{"compound": "GaSc2AlN4", "space_group": "Pmmm", "method": "PBEsol", "hole mass (harmonic mean over directions) [m_e]": 0.285, "shear modulus (Hill average) [GPa]": 156.6, "Young's modulus (Hill average) [GPa]": 379.1, "Poisson's ratio (Hill average)": 0.210, "longitudinal speed of sound in a polycrystal [km/s]": 9.280}
{"compound": "MgAl2Te4", "space_group": "P-42m", "method": "LDA", "remark": "doubtful", "hole mass (harmonic mean over directions) [m_e]": 0.662}
{"compound": "In2Ga3Al2P7", "space_group": "R3m", "method": "PBEsol", "hole mass (harmonic mean over directions) [m_e]": 0.304, "shear modulus (Hill average) [GPa]": 42.71, "Young's modulus (Hill average) [GPa]": 108.5, "elastic constant C11 [GPa]": 142.7, "elastic constant C12 [GPa]": 49.33}
{"compound": "Ga2AlIn4P7", "space_group": "Imm2", "method": "r2SCAN", "hole mass (harmonic mean over directions) [m_e]": 0.238, "highest zone-centre vibration of the computed cell [cm⁻¹]": 432.1, "energy of mixing from Ga2Al5P7 and Ga2In5P7 in the Imm2 structure [meV/atom]": -1.326}